When orthorhombic CoCaN3 in Pmma is calculated with r²SCAN, the cobalt 3d occupation number per atom is 7.3, the DOS-weighted average of E − EF over occupied Co 3d states is -3.24 eV, the nitrogen 2p occupation number per atom is 3.6 and the DOS-weighted average of E − EF over occupied N 2p states is -5.89 eV. When orthorhombic Sn2Pt5Y in Immm is calculated with r²SCAN, the yttrium 4d occupation number per atom is 2.0, the DOS-weighted average of E − EF over occupied Y 4d states is -3.52 eV, the platinum 5d occupation number per atom is 9.1, the DOS-weighted average of E − EF over occupied Pt 5d states is -3.43 eV, the tin 5s occupation number per atom is 1.4 and the DOS-weighted average of E − EF over occupied Sn 5s states is -8.07 eV. When Ag2AuGeTe4 in I-42m is calculated with r²SCAN+rVV10, the germanium 4p occupation number per atom is 2.4, the tellurium 5s occupation number per atom is 1.8, the DOS-weighted average of E − EF over occupied Te 5s states is -11.45 eV, the tellurium 5p occupation number per atom is 4.4 and the DOS-weighted average of E − EF over occupied Te 5p states is -2.89 eV. When orthorhombic PaMnNaS4 in Imma is calculated with r²SCAN, the manganese 3d occupation number per atom is 5.3, the manganese 3d band centre (filled states only, valence band top at zero) is -2.71 eV, the protactinium 6d occupation number per atom is 2.7, the protactinium 5f occupation number per atom is 1.7, the protactinium 5f band centre (filled states only, valence band top at zero) is -1.88 eV and the sulfur 3p occupation number per atom is 4.7. We ran r²SCAN on tetragonal AgZr2 in P4/nmm and found that its zirconium 4d occupation number per atom is 3.1, its DOS-weighted average of E − EF over occupied Zr 4d states is -1.42 eV, its silver 4d occupation number per atom is 9.7 and its DOS-weighted average of E − EF over occupied Ag 4d states is -5.42 eV. When orthorhombic PtK2P2 in Cmcm is calculated with r²SCAN+rVV10, the potassium 3p occupation number per atom is 6.0, the potassium 3p band centre (filled states only, valence band top at zero) is -15.37 eV, the platinum 5d occupation number per atom is 9.0, the platinum 5d band centre (filled states only, valence band top at zero) is -3.43 eV, the phosphorus 3p occupation number per atom is 3.9 and the phosphorus 3p band centre (filled states only, valence band top at zero) is -3.65 eV. We ran r²SCAN on tetragonal Sr4Ba11 in P42/mnm and found that its barium 5p occupation number per atom is 6.0 and its DOS-weighted average of E − EF over occupied Ba 5p states is -14.76 eV. We ran r²SCAN+U on rhombohedral Mo2Eu2O7 in R-3m and found that its europium 5d occupation number per atom is 1.0, its DOS-weighted average of E − EF over occupied Eu 5d states is -4.34 eV, its europium 4f occupation number per atom is 6.4, its DOS-weighted average of E − EF over occupied Eu 4f states is -1.15 eV, its molybdenum 4d occupation number per atom is 3.6 and its DOS-weighted average of E − EF over occupied Mo 4d states is -4.32 eV. We ran r²SCAN+rVV10 on monoclinic NpYNa2Te4 in P2/m and found that its yttrium 4d occupation number per atom is 1.8, its neptunium 6d occupation number per atom is 2.0, its neptunium 5f occupation number per atom is 4.2, its neptunium 5f band centre (filled states only, valence band top at zero) is -0.54 eV, its tellurium 5s occupation number per atom is 1.7 and its tellurium 5s band centre (filled states only, valence band top at zero) is -10.65 eV. We ran r²SCAN on NaTiSbO5 in C2/c and found that its oxygen 2p occupation number per atom is 5.0 and its oxygen 2p band centre (filled states only, valence band top at zero) is -2.03 eV. We ran r²SCAN on orthorhombic CrNa3N3 in Cmc21 and found that its chromium 3d occupation number per atom is 4.3, its chromium 3d band centre (filled states only, valence band top at zero) is -3.60 eV, its nitrogen 2p occupation number per atom is 4.2 and its nitrogen 2p band centre (filled states only, valence band top at zero) is -2.34 eV. We ran r²SCAN on Pd6B in Fddd and found that its palladium 4d occupation number per atom is 9.3, its DOS-weighted average of E − EF over occupied Pd 4d states is -2.49 eV, its boron 2p occupation number per atom is 2.2 and its DOS-weighted average of E − EF over occupied B 2p states is -4.96 eV.